With HSE06, we obtain for AgAuCuSn in P21/m a density of states N(E) averaged over approximately E<sub>F</sub> ± 0.2 eV of 0.245 states/eV per atom.

Calculations on the (110) surface of Pd2GeSi in P4mm (19.3 Å film) with HISS yield a density of states N(E) averaged over approximately E<sub>F</sub> ± 0.2 eV of 0.192 states/eV per atom.

With r²SCAN, we obtain for a hexagonal zirconium(II) oxide(10-10) slab (film thickness 16.7 Å) a density of states N(E) averaged over approximately E<sub>F</sub> ± 0.2 eV of 0.345 states/eV per atom.

Calculations on the (100) surface of NbNiSi2 in P4/nmm (3.5 Å film) with TM (remark: doubtful) yield a density of states N(E) averaged over approximately E<sub>F</sub> ± 0.2 eV of 0.600 states/eV per atom.